First-principles data

We ran DFT-PBEsol on a neutral Ag vacancy (site 1 of 3) in LaAg5Zn7 (C2) (26-atom cell, from the pure elements) and found that its defect formation enthalpy ΔH$_f$ is 0.62 eV.

When a neutral Co-on-Cr antisite in CrCo2Zn2 (I4/mmm) (25-atom cell, from the pure elements) is calculated with DFT-PBEsol, the defect formation enthalpy ΔH$_f$ is 0.12 eV.

When a neutral vacancy on the Cu sublattice in hexagonal BaCuAs (P6$_3$/mmc, #194) (vs. pure elements, 24 atoms/cell) is calculated with DFT-HSE06 (remark: doubtful: it includes the strain energy of another functional's geometry), the defect formation enthalpy ΔH$_f$ is 0.90 eV.

When a neutral S antisite on the Se site (site 2 of 2) in monoclinic Cd$_5$S$_2$Se$_3$ (C2, #5) (vs. pure elements, 40 atoms/cell) is calculated with DFT-HSE06, the defect formation enthalpy ΔH$_f$ is -0.02 eV.

We ran r²SCAN+rVV10 on a neutral Rh vacancy in RhCo4Ga5 (P4/mmm) (40-atom cell, from the pure elements) (remark: doubtful: it includes the strain energy of another functional's geometry) and found that its defect formation enthalpy ΔH$_f$ is 1.47 eV.

When a neutral vacancy on the Sr sublattice (14-fold site) in tetragonal Ba$_4$Sr$_5$Ir (I4/mmm, #139) (vs. pure elements, 30 atoms/cell) is calculated with r²SCAN+SOC (remark: doubtful: it includes the strain energy of another functional's geometry), the defect formation enthalpy ΔH$_f$ is 1.39 eV.

We ran DFT-r2SCAN on a neutral Si-on-Cu antisite in Sr2Ir2CuSi3 (Amm2) (32-atom cell, from the pure elements) and found that its defect formation enthalpy ΔH$_f$ is -0.36 eV.

When a neutral Zr antisite on the Hf site in tetragonal MgHfZr$_6$ (P4/mmm, #123) (vs. pure elements, 32 atoms/cell) is calculated with DFT-HSE06 (remark: doubtful: it includes the strain energy of another functional's geometry), the defect formation enthalpy ΔH$_f$ is 0.05 eV.

When a neutral Cu-on-Ag antisite in Rb2AgCuBr4Cl2 (I4/mmm) (40-atom cell, from the pure elements) is calculated with r²SCAN+D3(BJ)-ATM, the defect formation enthalpy ΔH$_f$ is -0.25 eV.

When a neutral Cu vacancy (site 3 of 3) in Pd3Cu5 (Cmmm) (32-atom cell, Pd-rich) is calculated with DFT-r2SCAN, the defect formation enthalpy ΔH$_f$ is 1.05 eV.

When a neutral vacancy on the In sublattice (site 1 of 2) in tetragonal Ag$_{15}$In$_4$Sn (P4/mmm, #123) (vs. pure elements, 40 atoms/cell) is calculated with DFT-PBEsol, the defect formation enthalpy ΔH$_f$ is 1.05 eV.

We ran r²SCAN+rVV10 on a neutral vacancy on the Te sublattice (site 4 of 5) in trigonal Pt$_5$SSe$_4$Te$_5$ (P3m1, #156) (vs. pure elements, 45 atoms/cell) and found that its defect formation enthalpy ΔH$_f$ is 1.39 eV.

When a neutral vacancy on the Ge sublattice (site 6 of 7) in triclinic SnGe$_7$SeTe$_7$ (P1, #1) (vs. pure elements, 32 atoms/cell) is calculated with DFT-r2SCAN (remark: doubtful: it includes the strain energy of another functional's geometry), the defect formation enthalpy ΔH$_f$ is 0.10 eV.

When a neutral vacancy on the Ga sublattice (site 4 of 5) in a sheet of InGa$_5$TeSe$_5$ (vs. pure elements, 36 atoms/cell) is calculated with DFT (LDA) (remark: doubtful: it includes the strain energy of another functional's geometry), the defect formation enthalpy ΔH$_f$ is 3.18 eV.

When a neutral Cu vacancy (site 2 of 2) in CaPd6Cu6 (C2/m) (26-atom cell, from the pure elements) is calculated with DFT-PBEsol, the defect formation enthalpy ΔH$_f$ is 1.36 eV.

We ran DFT-PBEsol on a neutral Ge antisite on the Pt site in skutterudite LaPt$_4$Ge$_{12}$ (vs. pure elements, 34 atoms/cell) and found that its defect formation enthalpy ΔH$_f$ is 1.55 eV.